First-principles data

With LDA, we obtain for Ti substituting for Li in Li (Immm) (1 in 48) a density of states within about 0.4 eV of the Fermi level of 0.502 states/eV per atom, a spin polarisation near the Fermi level of 6.13 %, a net spin moment of the cell of 2.815 μB and a largest spin moment on one atom of 1.992 μB.
Calculations on Mn(Fe) in GdFe₂ (Fd-3m, #227) (substituted fraction x = 1/16) with r2SCAN yield a density of states within about 0.4 eV of the Fermi level of 0.930 states/eV per atom, a spin polarisation near the Fermi level of -59.09 %, a net spin moment of the cell of 89.55 μB and a largest spin moment on one atom of 6.573 μB.
Calculations on V(In)[0] (next to 12 Ag) in Ag₁₀In₃SnSb₂ (Pm, #6) (32-atom supercell) with PBEsol (remark: doubtful: a label or description may not fit the structure that was computed) yield a density of states within about 0.4 eV of the Fermi level of 0.328 states/eV per atom.
With MS2, we obtain for Rh₃In₂S₂ shandite a density of states within about 0.4 eV of the Fermi level of 0.404 states/eV per atom.
With r2SCAN, we obtain for MnPd₂Ga (P4/mmm, #123) a density of states within about 0.4 eV of the Fermi level of 0.444 states/eV per atom, a spin polarisation near the Fermi level of -30.72 % and a largest spin moment on one atom of 4.239 μB.
Calculations on V(Pd)[0] (site 1 of 3) in ordered LaPd₂Ge₁.₅Si₀.₅ (P-4m2, #115) (30-atom supercell) with PBEsol yield a density of states within about 0.4 eV of the Fermi level of 0.561 states/eV per atom.
Calculations on NbRu₆Al₅ (Immm, #71) with PBEsol yield a density of states within about 0.4 eV of the Fermi level of 0.663 states/eV per atom, a shear modulus (Hill average) of 113.1 GPa, a Young's modulus (Hill average) of 291.4 GPa, a Poisson's ratio (Hill average) of 0.288, a longitudinal speed of sound in a polycrystal of 6.682 km/s and a transverse speed of sound in a polycrystal of 3.648 km/s.
Calculations on Zr(Hf) (site 2 of 3) in Hf₃Ta₂NbC₆ (P3m1, #156) (substituted fraction x = 1/9) with PBEsol yield a density of states within about 0.4 eV of the Fermi level of 0.258 states/eV per atom.
With N12, we obtain for ZrRhPdNi (Pmmm, #47) a density of states within about 0.4 eV of the Fermi level of 0.862 states/eV per atom and a largest spin moment on one atom of 0.000 μB.
With PBEsol, we obtain for Ge(As) (site 2 of 2) in Cs₂Mo₃As₃ (P-6m2, #187) (substituted fraction x = 1/12) a density of states within about 0.4 eV of the Fermi level of 0.600 states/eV per atom.
Calculations on Ca₂InBi₅ (I4/mmm, #139) with GAM yield a density of states within about 0.4 eV of the Fermi level of 0.510 states/eV per atom.
Calculations on Nb₈N (P4₂/mnm, #136) with OFR2 yield a density of states within about 0.4 eV of the Fermi level of 0.908 states/eV per atom.
With PBEsol, we obtain for Hf(V) (site 3 of 5) in V₁₁Ru (C2/m, #12) (substituted fraction x = 1/22) a density of states within about 0.4 eV of the Fermi level of 1.320 states/eV per atom.
Calculations on Ti(Nb) in Nb₃S₄ (P6₃/m, #176) (substituted fraction x = 1/12) with optB88-vdW yield a density of states within about 0.4 eV of the Fermi level of 0.420 states/eV per atom.
Calculations on Ni(Mn)[0] in MnNi₆Zn (P4/mmm, #123) (32-atom supercell) with r2SCAN yield a density of states within about 0.4 eV of the Fermi level of 0.775 states/eV per atom, a spin polarisation near the Fermi level of -52.38 %, a net spin moment of the cell of 24.82 μB and a largest spin moment on one atom of 3.588 μB.
With r2SCAN, we obtain for As(P) in Ti₈C₃P₂N₃ (P-3m1, #164) (12.5% As doping) a density of states within about 0.4 eV of the Fermi level of 0.324 states/eV per atom.